Calculated properties

Cu4Zn2Si2Se5S3 (space group P1) by PBE0 → theoretical band gap 2.79 eV